Q: What does r2SCAN + T-matrix and Boltzmann transport give for Au_{In} in ZnInGaO4 (space group R3m) (ordered model, charge +2, no free-carrier scattering, 1e20 defects/cm³) (remark: this method missed its lab check on dopants that give free carriers; the defect's scattering is probably a little low; the change in the bonds probably reaches beyond the atoms calculated; the real, disordered material conducts heat much less well)?
A: The average phonon-defect scattering rate at 0.5 THz is 0.039 ns⁻¹, the average phonon-defect scattering rate at 1 THz is 0.57 ns⁻¹ and the average phonon-defect scattering rate at 1.5 THz is 3.1 ns⁻¹.

Q: What does HSE06 (partly with r2SCAN force constants) + T-matrix and Boltzmann transport give for Br on O's site in β-Ga2O3 (space group C2/m) (threefold (two octahedral Ga neighbors) O site, charge +1, no free-carrier scattering, 1e20 defects/cm³) (remark: the same calculation in r2SCAN missed its lab check on dopants that give free carriers; the defect's scattering is probably a little low; the longest shear waves are probably too slow)?
A: The average phonon-defect scattering rate at 1 THz is 0.50 ns⁻¹.

Task: estimate the r2SCAN + T-matrix and Boltzmann transport result for P_{Zn} in zinc-blende ZnSe (charge +1, no free-carrier scattering, 1e20 defects/cm³) (remark: this method missed its lab check on dopants that give free carriers; the defect's scattering is probably a little low).
Answer: average phonon-defect scattering rate at 0.5 THz 2.4 ns⁻¹, average phonon-defect scattering rate at 1 THz 230 ns⁻¹, average phonon-defect scattering rate at 1.5 THz 110 ns⁻¹, average phonon-defect scattering rate at 2 THz 53 ns⁻¹ and average phonon-defect scattering rate at 3 THz 37 ns⁻¹